DFT results

## RbZnF3 [Pm-3m], lattice fixed to that of RbNiF3
DFT-PBEsol results
computed band gap Eg: 3.87 eV

## Ga2SeS, sheet, +4% biaxial strain in its plane
DFT-r2SCAN results
computed band gap Eg: 1.62 eV

## MgCdZn4O6 [Cm], +5.4% shear strain between [001] and [010]
PBE+D3(BJ) results
computed band gap Eg: 0.79 eV

## SnSiC2 [P63mc], +3% shear deformation between [1-100] and [0001]
DFT-HSE06 results
computed band gap Eg: 1.92 eV

## NaLiCu2Se2 [Immm], +2% biaxial strain parallel to (001)
PBEsol+D3(BJ) results
computed band gap Eg: 0.87 eV

## HfZrSeS3O2, sheet
HSEsol results
computed band gap Eg: 2.25 eV

## Pb4HgS5 [I-4m2]
DFT-PBE results
computed band gap Eg: 1.00 eV

## La2O3 [P6/mmm], +1% biaxial strain parallel to (0001)
DFT-r2SCAN results
computed band gap Eg: 1.99 eV
lab value: unstrained La2O3 (P-3m1): band gap = 5.5 eV

## rutile-type MgF2, -1% biaxial strain parallel to (001)
HSE06@PBE results
computed band gap Eg: 9.17 eV
lab value: unstrained MgF2 (P42/mnm): optical gap = 11.8 eV (single crystal)

## AuLi [Pm-3m], lattice fixed to that of PdLi
optB86b-vdW results
computed band gap Eg: 0.00 eV

## tetragonal PbTiO3 [P4mm], -1.2% biaxial strain in the (100) plane
GW (G0W0 from PBE) results
remark: doubtful: the step to a band edge, which was taken from another method's bands, may not hold here
computed band gap Eg: 3.54 eV

## LiNbS2 [P3m1]
DFT-PBEsol results
computed band gap Eg: 0.00 eV

## Tl2Y2S3O [Pm], lattice fixed to that of K2Y2S3O
DFT-PBEsol results
computed band gap Eg: 1.25 eV

## InGaZnO4 [R3m]
PBE0 results
computed band gap Eg: 3.64 eV
lab value: InGaZnO4 (R-3m): band gap = 3.5 eV (single crystal)

## SiO2 [Fddd]
DFT (LDA) results
computed band gap Eg: 5.48 eV
lab value: SiO2 (phase not stated): band gap = 9.0 eV (indirect)

## InAlAsCl [R3m]
rev-vdW-DF2 results
computed band gap Eg: 1.16 eV